wurtzite gallium nitride (#186), (B_Ga–Mn_Ga) defect complex by r²SCAN → (+/2+) defect level above the top of the valence band 0.56 eV, (0/+) defect level above the top of the valence band 0.79 eV, (−/0) defect level above the top of the valence band 1.47 eV